DFT results

Nb2TiSr3O9 in P-3m1 was studied in r2SCAN+U, where its net magnetization equals 0.012 T and its spin polarization at the Fermi level equals 2 %.
Within r2SCAN+U, Np3MgRb2O12 in C2/m is found to have a net magnetization of 0.037 T.
IrZr2 in I4/mcm was studied in DFT (r2SCAN), where its ε1 at 633 nm equals 2.7 and its imaginary permittivity ε″ at 633 nm equals 23.
Ho2SmK3Te6 in C2/m was studied in r2SCAN+rVV10, where its energy separation between the two highest valence bands equals 0.00 eV.
EuRhF6 in Fm-3m was studied in DFT (r2SCAN), where its nearest-neighbour bond length d(Rh–F) equals 1.96 angstrom and its nearest-neighbour bond length d(Eu–F) equals 2.24 angstrom.
Within r2SCAN+rVV10, BaH2Cl4 in Fddd is found to have a formation energy from the elements of -1.6 eV per atom.
Within DFT (r2SCAN), Co4Ta5P4 in I4/m is found to have a K0 of 248 GPa.
Within r2SCAN+rVV10, C14H8N2 in P21/c is found to have an electric field gradient Vzz at N of -7.93 ×10²¹ V/m², a ηQ(N) of 0.14, a N quadrupolar coupling magnitude of 3.92 MHz and a highest nuclear quadrupole resonance frequency of nitrogen of 3.07 MHz.